Calculated properties

Crystal; Space group; System; Theory; Remark; Surface energy [J m⁻²]; measured
Al₂B₂P₃Sb (11-20) surface; No. 160; thickness t = 9.1 Å; HSE06; doubtful: it includes the strain energy of another functional's geometry; 0.82; -
karelianite (V₂O₃); -; (10-11) surface plane, thickness t = 4.0 Å; PBEsol; doubtful; 1.38; -
SrCa₂Au₃ (110) surface; No. 123; thickness t = 7.7 Å; r²SCAN+SOC; doubtful: it includes the strain energy of another functional's geometry; 0.68; -
Cu₂SiSe₃ (100) surface; No. 44; thickness t = 11.7 Å; r2SCAN; -; 0.22; -
Ag₂Al (001) surface; No. 129; thickness t = 12.0 Å; EAM (force field); -; 1.12; -
Pt2Sn3; R-3c; (11-20) surface, 10.2 Å film; LDA; doubtful: it includes the strain energy of another functional's geometry; 1.24; -
CuSbS (010) surface; No. 62; thickness t = 7.9 Å; PBEsol+D3(BJ); doubtful: it includes the strain energy of another functional's geometry; 0.87; -
Ga₂Ge₂O₇ (010) surface; No. 14; thickness t = 14.6 Å; PBEsol; -; 0.98; -
rutile TiO2; P42/mnm; (110) surface, 6.5 Å film; MACE-MPA-0 (machine-learned potential); -; 0.23; TiO2 (rutile, P42/mnm): mean surface energy = 2.2 J/m² (anhydrous surface)
Fe₅B₂ (100) surface; No. 65; thickness t = 7.2 Å; PBEsol; -; 3.25; -
FeRhS₄ (001) surface; No. 14; thickness t = 11.0 Å; SevenNet-0 (machine-learned potential); -; 0.50; -
Zr₄Zn₃Al (110) surface; No. 123; thickness t = 10.8 Å; HSE06; doubtful: it includes the strain energy of another functional's geometry; 1.75; -
Nb₈Fe (010) surface; No. 69; thickness t = 19.4 Å; HISS; doubtful: it includes the strain energy of another functional's geometry; 2.55; -
Ta₇Cr₆ (10-11) surface; No. 166; thickness t = 8.4 Å; HSE06; doubtful: it includes the strain energy of another functional's geometry; 3.26; -
LaIr2Al2; P4/nmm; (100) surface, 12.8 Å film; HSE06; doubtful: it includes the strain energy of another functional's geometry; 1.68; -
ScRuPtSn (100) surface; No. 119; thickness t = 8.6 Å; r²SCAN+SOC; -; 1.67; -